Calculated properties

compound & symmetry & functional & remark & energy relative to the composition-weighted average of GeSe and GeS in their R3m forms [meV per atom] \\
\hline
ordered GeSe$_{0.25}$S$_{0.75}$ & R3m & DFT-LDA & doubtful: it includes the strain energy of another functional's geometry & 8.953 \\